Computed values

| Crystal | System | Method | Remark | Surface stress component parallel to the 5.06 Å lattice vector (positive = tensile) [N/m] | Diagonal component of the surface stress tensor perpendicular to the 5.06 Å lattice vector (tension taken as positive) [N/m] | Magnitude of the shear component of the surface stress along the 5.06 Å axis [N/m] |
|---|---|---|---|---|---|---|
| T-phase (P42/nmc) Hf₀.₅Zr₀.₅O₂ (112) film with 8 layers of metal ions and vacuum on both sides | indices in the a, b, c = 3.6, 3.6, 5.2 Å setting, Hf/Zr alternating plane by plane, after adsorption of 3 HF per side per 37 Å² cell | r2SCAN+rVV10 | not checked against measurements; it may have no barrier to the lower form; only metastable | -0.70 | -0.13 | 0.01 |
| unsupported (100) nanosheet comprising 6 cationic layers of orthorhombic Pca21-ZrO₂ | polar c axis, 2 O adsorbed as peroxide per 26 Å² cell on each surface | r2SCAN+rVV10 | not checked against measurements | -1.43 | -1.54 | 2.76 |